{"formula": "Ba2AlSi", "sg": "P21/m, no. 11", "xc": "r2SCAN", "EFG Vzz (Al) [×10²¹ V/m²]": 1.64, "asymmetry parameter η of the Al EFG tensor": 0.57, "unsigned quadrupole coupling constant (QCC) of Al [MHz]": 5.83, "highest-frequency Al NQR line [MHz]": 1.66, "EFG Vzz (Si) [×10²¹ V/m²]": -0.66, "asymmetry parameter η of the Si EFG tensor": 0.67}
{"formula": "YTi2Ru3", "sg": "P4/mmm, no. 123", "xc": "r2SCAN", "EFG Vzz (Y) [×10²¹ V/m²]": -4.17, "asymmetry parameter η of the Y EFG tensor": 0.00, "EFG Vzz (Ti) [×10²¹ V/m²]": -0.20, "asymmetry parameter η of the Ti EFG tensor": 0.00, "unsigned quadrupole coupling constant (QCC) of Ti [MHz]": 1.19, "highest-frequency Ti NQR line [MHz]": 0.255}
{"formula": "MgWB4", "sg": "P6/mmm, no. 191", "xc": "r2SCAN", "EFG Vzz (B) [×10²¹ V/m²]": 0.68, "asymmetry parameter η of the B EFG tensor": 0.00, "unsigned quadrupole coupling constant (QCC) of B [MHz]": 0.667, "highest-frequency B NQR line [MHz]": 0.333}
{"formula": "Rh4Zn2InGa", "sg": "P4/mmm", "xc": "r2SCAN", "EFG Vzz (Rh) [×10²¹ V/m²]": -0.61, "asymmetry parameter η of the Rh EFG tensor": 0.39, "EFG Vzz (In) [×10²¹ V/m²]": -0.10, "asymmetry parameter η of the In EFG tensor": 0.00, "unsigned quadrupole coupling constant (QCC) of In [MHz]": 1.78, "highest-frequency In NQR line [MHz]": 0.297}
{"formula": "PrDyCrN4", "sg": "P21/m, no. 11", "xc": "r2SCAN", "EFG Vzz (Cr) [×10²¹ V/m²]": 2.67, "asymmetry parameter η of the Cr EFG tensor": 0.38, "unsigned quadrupole coupling constant (QCC) of Cr [MHz]": 9.68, "highest-frequency Cr NQR line [MHz]": 4.95}
{"formula": "Sr6Bi2PSe", "sg": "P21/c, no. 14", "xc": "r2SCAN+rVV10", "EFG Vzz (Bi) [×10²¹ V/m²]": -14.8, "asymmetry parameter η of the Bi EFG tensor": 0.56, "unsigned quadrupole coupling constant (QCC) of Bi [MHz]": 151, "highest-frequency Bi NQR line [MHz]": 24.5, "EFG Vzz (P) [×10²¹ V/m²]": -2.06, "asymmetry parameter η of the P EFG tensor": 0.81}
{"formula": "Rb2GeOSe2", "sg": "C2/m, no. 12", "xc": "r2SCAN+rVV10", "EFG Vzz (Ge) [×10²¹ V/m²]": 8.72, "asymmetry parameter η of the Ge EFG tensor": 0.24, "unsigned quadrupole coupling constant (QCC) of Ge [MHz]": 41.3, "highest-frequency Ge NQR line [MHz]": 6.86, "EFG Vzz (O) [×10²¹ V/m²]": -9.49, "asymmetry parameter η of the O EFG tensor": 0.86}
{"formula": "NiRh5S8", "sg": "F-43m, no. 216", "xc": "r2SCAN", "EFG Vzz (Ni) [×10²¹ V/m²]": 0.00}